copper (Cu) (Fm-3m, cubic), pair of substitutional Mn and Ti atoms on the Cu sublattice, 4.40 Å pair in a 108-site cell, parent sites 4.37 Å apart, 2 host atoms common to both first shells by PBEsol on rescaled r2SCAN geometries (remark: the same calculation in r2SCAN missed its lab check on indium's pairs in Cu and Ag) -> binding energy E_b (positive values indicate an attractive interaction) 0.044 eV
molybdenum (Mo) (Im-3m, cubic), H-O interstitial pair, 108-site cell, d(H–O) = 2.38 Å, 1 host neighbor in common, CN(H–Mo) = 4, CN(O–Mo) = 4 by PBEsol on rescaled r2SCAN geometries (remark: not checked against measurements) -> binding energy E_b (positive values indicate an attractive interaction) 0.207 eV